RPBE//rev-vdW-DF2 predicts that the reaction 3 Ir(Me-amd)(CO)2(g) + 5/3 Si3H8(g) → Ir3Si5(s) + 3 CH3CHNCH3(g) + 3 HCN(g) + 6 CO(g) + 49/6 H2(g) (Me-amd: N,N'-dimethylacetamidinate) (remark: this method missed its lab check, putting depositions too far uphill) has a ΔE_el for the reaction of 3.10 eV, a free energy of reaction, ΔG_r, at 200 °C and a partial pressure of 1 bar for each gas of -7.39 eV, a free energy of reaction, ΔG_r, at 300 °C and a partial pressure of 1 bar for each gas of -9.28 eV and a free energy of reaction, ΔG_r, at 400 °C and a partial pressure of 1 bar for each gas of -11.18 eV. transition-state theory on rev-vdW-DF2//r2SCAN+rVV10 gives tetrakis(tert-butoxo)hafnium adsorbed on a full inhibitor layer of pyridine (bound by pyridine → pyridine*; 2.5 per nm²) on Ru (0001), bare (1.57 nm² cell, gas at 10 Pa) (remark: not checked against measurements; with estimated vibrations) a base-10 logarithm of the equilibrium fractional coverage of the intact adsorbate at 250 °C, without reactions of -8.5.